Computed values

With GGA-PBEsol, we obtain for CaPtP (calcium platinum phosphide) (P6_3/mmc) an intrinsic resistivity at 300 K of 27.1 μΩ cm.
Experiment gives NbN (phase not stated) a resistivity of 60 μΩ cm (293 K). Calculations on anti-NiAs-type niobium mononitride with GGA-PBEsol yield an intrinsic resistivity at 300 K of 14.6 μΩ cm.
Calculations on intermetallic Y3Pd2Cu (P4/mmm) with GGA-PBEsol yield an intrinsic resistivity at 300 K of 19.5 μΩ cm.
With GGA-PBEsol, we obtain for NbMoN (niobium molybdenum nitride) (Pmn2_1) an intrinsic resistivity at 300 K of 34.5 μΩ cm.
With GGA-PBEsol, we obtain for Sr2AgCu (R3m) an intrinsic resistivity at 300 K of 12.5 μΩ cm.
With GGA-PBEsol, we obtain for intermetallic NiAl5 (C2/m) an intrinsic resistivity at 300 K of 8.2 μΩ cm.
Calculations on Sr2CaAg (P4mm) with r²SCAN yield an intrinsic resistivity at 300 K of 18.5 μΩ cm.
Calculations on PdNi3Si4 (palladium nickel silicide) (Amm2) (+2% biaxial (100) strain at constant perpendicular cell length) with r²SCAN yield an intrinsic resistivity at 300 K of 14.4 μΩ cm.
Calculations on intermetallic YLaNi4Ga2 (P-6m2) with r²SCAN yield an intrinsic resistivity at 300 K of 21.7 μΩ cm.
Calculations on intermetallic VRh2Pd (P4/mmm) with GGA-PBEsol yield an intrinsic resistivity at 300 K of 23.7 μΩ cm.
With GGA-PBEsol, we obtain for intermetallic Ag3CuPd2Sn2 (Amm2) an intrinsic resistivity at 300 K of 14.6 μΩ cm.
Calculations on intermetallic Ti5WGa2 (I4/mmm) with GGA-PBEsol yield an intrinsic resistivity at 300 K of 69.9 μΩ cm.
Calculations on Hf3ZrMo2N6 (hafnium zirconium molybdenum nitride) (P-6m2) with r²SCAN (remark: doubtful) yield an intrinsic resistivity at 300 K of 201.8 μΩ cm.
Calculations on MoGeSi (P4/mmm) with GGA-PBEsol yield an intrinsic resistivity at 300 K of 25.2 μΩ cm.
With GGA-PBEsol, we obtain for ScTiSnN (scandium titanium tin nitride) (P-3m1) an intrinsic resistivity at 300 K of 19.3 μΩ cm.
With r²SCAN, we obtain for intermetallic NbAu (Pmma) (using the NbPt cell parameters) an intrinsic resistivity at 300 K of 14.3 μΩ cm.
Calculations on intermetallic NiCu2Al (I4/mmm) with GGA-PBEsol yield an intrinsic resistivity at 300 K of 6.2 μΩ cm.
Calculations on Zr2WGe2Si4 (C222) (using the Ta2WGe2Si4 cell parameters) with GGA-PBEsol yield an intrinsic resistivity at 300 K of 14.6 μΩ cm.
Calculations on intermetallic TaW3Mo3Al (R3) (using the TaNb3Mo3Al cell parameters) with r²SCAN yield an intrinsic resistivity at 300 K of 71.2 μΩ cm.
Calculations on intermetallic LaIrCu (Imma) with GGA-PBEsol yield an intrinsic resistivity at 300 K of 41.2 μΩ cm.
Calculations on TiZrCGe (P-6m2) with GGA-PBEsol yield an intrinsic resistivity at 300 K of 23.4 μΩ cm.
Calculations on TaTi2Mo3Al2 (C2) with GGA-PBEsol (remark: doubtful) yield an intrinsic resistivity at 300 K of 156.6 μΩ cm.
With r²SCAN, we obtain for NbNi2Al3 (P4/mmm) an intrinsic resistivity at 300 K of 12.9 μΩ cm.
With GGA-PBEsol, we obtain for intermetallic TaCu2Al (Fm-3m) an intrinsic resistivity at 300 K of 29.1 μΩ cm.
With GGA-PBEsol, we obtain for intermetallic MgAu5Al (P4/mmm) an intrinsic resistivity at 300 K of 8.1 μΩ cm.
Calculations on CaNi2P4 (calcium nickel phosphide) (I4/mmm) with GGA-PBEsol yield an intrinsic resistivity at 300 K of 50.4 μΩ cm.
Calculations on Hf2Mo2C3 (I4/mmm) with GGA-PBEsol yield an intrinsic resistivity at 300 K of 31.3 μΩ cm.
With r²SCAN, we obtain for BaSrCu4 (P6/mmm) an intrinsic resistivity at 300 K of 15.0 μΩ cm.
Calculations on Sr2PdZn (R3m) with GGA-PBEsol yield an intrinsic resistivity at 300 K of 15.1 μΩ cm.
Calculations on Y3ZnGa3Ge2 (yttrium zinc gallium germanide) (P-62m) with r²SCAN yield an intrinsic resistivity at 300 K of 56.1 μΩ cm.
Calculations on Sc3S4 (scandium sulfide) (I4/mmm) with r²SCAN yield an intrinsic resistivity at 300 K of 26.1 μΩ cm.
Calculations on intermetallic YTiPt4Al2 (P-6m2) (using the YScPt4Al2 cell parameters) with GGA-PBEsol yield an intrinsic resistivity at 300 K of 33.6 μΩ cm.